r2SCAN+rVV10 on r2SCAN geometries run on cubic Cu (#225), brittle cleavage along a (100) sheet of Ru solutes occupying Cu lattice sites, Ru areal density 3.92 nm⁻², i.e. 1 per 4 in-plane primitive cells, uncharged cell, interlayer spacing 1.79 Å at the cut (remark: not checked against measurements) finished: change in the work of rigid separation from the pure host value, per ruthenium atom = 0.56 eV, peak cohesive stress in unrelaxed cleavage, approximated by the stress at r2SCAN's peak-stress opening = 27.9 GPa, relative shift of the maximum traction from the pure-crystal value, estimated at the opening of maximum traction in r2SCAN = 10.4 %
r2SCAN+rVV10 on r2SCAN geometries run on cubic titanium nitride (TiN) (#225), brittle cleavage along a (100) sheet of Ru solutes occupying Ti lattice sites, Ru at 2.79 atoms per nm² = 1 per 4 primitive cells of the plane, no net charge, fracture between atomic planes spaced 2.12 Å, Ti+N-terminated on both sides (remark: not checked against measurements) finished: change in the work of rigid separation from the pure host value, per ruthenium atom = -0.73 eV, peak cohesive stress in unrelaxed cleavage, approximated by the stress at r2SCAN's peak-stress opening = 32.6 GPa, relative shift of the maximum traction from the pure-crystal value, estimated at the opening of maximum traction in r2SCAN = -3.9 %